{"compound": "non-crystalline In-Zn oxide of metal composition In:Zn = 1:5", "system": "Zn atom (bonded to 5 O at 1.97 to 2.33 Å), defect-free, melt-quenched sample 3", "method": "HSE06 on r2SCAN geometries", "remark": "such values missed their lab check; a learned potential made the glass", "⁶⁷Zn quadrupolar coupling constant C_Q [MHz]": 32.6}
{"compound": "amorphous Ga-Zn oxide (Ga:Zn = 1:1)", "system": "Zn atom (bonded to 4 O; to 3 O without the defect; 3.94 Å from the defect) at an O vacancy with one H 3.9 Å away (charge -1; as H on metal; the missing O was bonded to 3 Ga; the metals nearest to the vacant site are Ga at 1.3 Å, Ga at 1.5 Å, Zn at 1.8 Å, Zn at 3.2 Å and Zn at 3.3 Å)", "method": "HSE06 on r2SCAN geometries", "remark": "such values missed their lab check; a learned potential made the glass; metals trap two of the electrons", "⁶⁷Zn quadrupolar coupling constant C_Q [MHz]": 32.2}
{"compound": "amorphous In-Zn oxide (In:Zn = 2:1)", "system": "Zn atom (bonded to 4 O; 3.57 Å from the defect) at interstitial H (charge -1; as a hydroxyl; nearest metals Zn at 2.4 Å, Zn at 2.5 Å, Zn at 2.5 Å, Zn at 2.6 Å and In at 3.0 Å)", "method": "LAK on r2SCAN geometries", "remark": "such values missed their lab check; a learned potential made the glass; it may ionize in a larger cell; metals trap two of the electrons, and in HSE06 such forms are almost never as stable as charge +1", "⁶⁷Zn quadrupolar coupling constant C_Q [MHz]": 22.9}
{"compound": "amorphous Ga-Zn oxide (Ga:Zn = 1:5)", "system": "Zn atom (bonded to 3 O; to 4 O without the defect; 1.43 Å from the defect) at an O vacancy with one H 2.6 Å away (charge -1; as H on metal; the missing O was bonded to 1 Ga and 2 Zn; the metals nearest to the vacant site are Zn at 1.4 Å, Zn at 1.5 Å, Zn at 1.8 Å, Ga at 2.5 Å and Zn at 2.9 Å)", "method": "LAK on r2SCAN geometries", "remark": "such values missed their lab check; a learned potential made the glass; it may ionize in a larger cell; metals trap two of the electrons, and in HSE06 such forms are almost never as stable as charge +1", "⁶⁷Zn quadrupolar coupling constant C_Q [MHz]": -19.9}